Calculated properties

- Hf₆FeGe₂ (P6̄2m, #189): r2SCAN nearest neighbours (Hf–Fe) 2.58 Å, nearest neighbours (Hf–Ge) 2.83 Å
- Cs₂CuAuBr₂Cl₄ (I4/mmm, #139): r2SCAN+rVV10 nearest neighbours (Cu–Br) 2.30 Å, nearest neighbours (Au–Cl) 2.37 Å, nearest neighbours (Cs–Br) 3.63 Å
- Ta2CrRu (P4/mmm): r2SCAN nearest neighbours (Ta–Cr) 2.66 Å, nearest neighbours (Ta–Ru) 2.74 Å
- SmMn₆Sn₆ (P6/mmm, #191): r2SCAN nearest neighbours (Mn–Sn) 2.80 Å, nearest neighbours (Sm–Sn) 3.09 Å
- RbSrRhF6 (Imma): r2SCAN nearest neighbours (Rh–F) 1.97 Å, nearest neighbours (Sr–F) 2.37 Å, nearest neighbours (Rb–F) 2.90 Å
- Na2Hf2SnTe6 (C2/m): r2SCAN+rVV10 nearest neighbours (Hf–Te) 2.90 Å, nearest neighbours (Sn–Te) 3.10 Å, nearest neighbours (Na–Te) 3.18 Å
- Ti₅NbMn₄ (P4/mmm, #123): r2SCAN nearest neighbours (Ti–Mn) 2.56 Å, nearest neighbours (Ti–Nb) 2.92 Å
- SrLaCuRuO₆ (Pc, #7): r2SCAN+U nearest neighbours (Cu–O) 1.94 Å, nearest neighbours (Ru–O) 1.95 Å, nearest neighbours (La–O) 2.43 Å, nearest neighbours (Sr–O) 2.50 Å
- Ni4PdAu (F-43m): r2SCAN nearest neighbours (Ni–Ni) 2.36 Å, nearest neighbours (Ni–Au) 2.77 Å, nearest neighbours (Ni–Pd) 2.77 Å
- Na₂LaAtO₆ (R3̄, #148): r2SCAN nearest neighbours (At–O) 1.99 Å, nearest neighbours (Na–O) 2.37 Å, nearest neighbours (La–O) 2.39 Å
- ZrMnAs (P6̄2m, #189): r2SCAN nearest neighbours (Mn–As) 2.52 Å, nearest neighbours (Zr–As) 2.78 Å
- CaNiOs₂O₈ (Cmmm, #65): r2SCAN+U nearest neighbours (Os–O) 1.80 Å, nearest neighbours (Ni–O) 2.04 Å, nearest neighbours (Ca–O) 2.24 Å
- CaTaGe (P4/nmm, #129): r2SCAN nearest neighbours (Ta–Ge) 2.76 Å, nearest neighbours (Ca–Ge) 3.00 Å
- Pr2Sm2O4Se3 (Amm2): r2SCAN nearest neighbours (Sm–O) 2.27 Å, nearest neighbours (Pr–O) 2.38 Å, nearest neighbours (Se–Se) 2.46 Å
- PrNiZn (P6̄2m, #189): r2SCAN nearest neighbours (Ni–Zn) 2.53 Å, nearest neighbours (Pr–Ni) 2.90 Å
- Zr₂FeNiIr₂Al₂ (P4̄m2, #115): r2SCAN nearest neighbours (Fe–Al) 2.68 Å, nearest neighbours (Ir–Al) 2.68 Å, nearest neighbours (Zr–Fe) 2.70 Å, nearest neighbours (Zr–Ir) 2.70 Å, nearest neighbours (Zr–Ni) 2.70 Å
- Rb₃Ti₂Cl₉ (Cmc2₁, #36): r2SCAN+U+rVV10 nearest neighbours (Ti–Cl) 2.32 Å, nearest neighbours (Rb–Cl) 3.41 Å
- Li₂Sb₄S₇ (P1̄, #2): r2SCAN+rVV10 nearest neighbours (Sb–S) 2.43 Å, nearest neighbours (Li–S) 2.50 Å
- Cs2Zr7CBr18 (R-3): r2SCAN+rVV10 nearest neighbours (Zr–C) 2.28 Å, nearest neighbours (Zr–Br) 2.68 Å, nearest neighbours (Cs–Br) 3.75 Å
- CdAl2Te3Se (P1): r2SCAN+rVV10 nearest neighbours (Al–Se) 2.41 Å, nearest neighbours (Al–Te) 2.62 Å, nearest neighbours (Cd–Se) 2.69 Å
- Cs₂RbAlCl₆ (Fm3̄m, #225): r2SCAN+rVV10 nearest neighbours (Al–Cl) 2.33 Å, nearest neighbours (Rb–Cl) 3.04 Å, nearest neighbours (Cs–Cl) 3.81 Å
- C₂₀H₁₆Cl₂O₄S₂ (P1̄, #2): r2SCAN+rVV10 nearest neighbours (C–H) 1.08 Å, nearest neighbours (C–C) 1.38 Å, nearest neighbours (O–S) 1.44 Å, nearest neighbours (C–Cl) 1.73 Å
- Nb2Ni3B2 (Cmmm): r2SCAN nearest neighbours (B–B) 1.78 Å, nearest neighbours (Ni–B) 2.24 Å, nearest neighbours (Ni–Ni) 2.37 Å, nearest neighbours (Nb–B) 2.39 Å
- Cs₃Na₂InI₆ (C2/m, #12): r2SCAN+rVV10 nearest neighbours (Na–I) 3.23 Å, nearest neighbours (In–I) 3.45 Å, nearest neighbours (Cs–I) 3.72 Å
- PrPm5N6 (C2/m): r2SCAN nearest neighbours (Pm–N) 2.53 Å, nearest neighbours (Pr–N) 2.58 Å
- In₃SeBr₇ (P3m1, #156): r2SCAN+rVV10 nearest neighbours (In–Se) 2.63 Å, nearest neighbours (In–Br) 2.70 Å
- K₂AmF₆ (Immm, #71): r2SCAN nearest neighbours (Am–F) 2.17 Å, nearest neighbours (K–F) 2.67 Å
- Cs₃Pb₂I₇ (I4/mmm, #139): r2SCAN+rVV10 nearest neighbours (Pb–I) 3.12 Å, nearest neighbours (Cs–I) 3.77 Å
- yttrium sesquitelluride (P2₁/m, #11): r2SCAN+rVV10 nearest neighbours (Y–Te) 2.97 Å
- KSrCdBr5 (C2/c): r2SCAN+rVV10 nearest neighbours (Cd–Br) 2.59 Å, nearest neighbours (Sr–Br) 2.93 Å, nearest neighbours (K–Br) 3.21 Å
- SrAgGaAl₂ (Imm2, #44): r2SCAN nearest neighbours (Ga–Al) 2.58 Å, nearest neighbours (Ag–Al) 2.63 Å, nearest neighbours (Sr–Ga) 3.34 Å
- YNi4In8 (I4/mmm): r2SCAN nearest neighbours (Ni–In) 2.72 Å, nearest neighbours (Y–In) 3.09 Å